Simulation summary

DFT-r2SCAN predicts that vacancy-mediated Sb diffusion in AlCTa2 (space group P63/mmc) (substituting for Al, as a complex with a vacant Al site) (remark: not checked against measurements; activation energies built on it missed their lab check) has a migration barrier within the (001) plane of 0.71 eV and a highest saddle-point energy for solute jumps, relative to the most stable solute–vacancy pair of 0.50 eV.

PBEsol on r²SCAN geometries gives vacancy-mediated Cd diffusion in gold (space group Fm-3m) (substituting for Au, as a complex with a vacant Au site) (remark: not checked against measurements) a migration barrier in all three dimensions of 0.64 eV, a highest saddle-point energy for solute jumps, relative to the most stable solute–vacancy pair of 0.49 eV and a solute–vacancy binding enthalpy at 0 K (positive when the pair is bound) of 0.02 eV.

DFT-HSE06 predicts that vacancy-assisted diffusion of substitutional S on O sites in C-type yttria (path: the lowest for long-range travel, charge +2) (remark: not checked against measurements) has a barrier height for migration of 2.86 eV.

optB86b-vdW on r²SCAN geometries gives vacancy-mediated Cu diffusion in dinickel silicide (space group Pnma) (Ni-substitutional, in a pair with V_Ni, axes chosen so that c > a > b) (remark: not checked against measurements; activation energies built on it missed their lab check) a migration barrier E_m (∥ [010]) of 1.15 eV, an upper-bound migration barrier for diffusion in the (100) plane of 1.24 eV, an upper-bound activation energy for migration in three dimensions of 1.37 eV and a highest saddle-point energy for solute jumps, relative to the most stable solute–vacancy pair of 1.15 eV.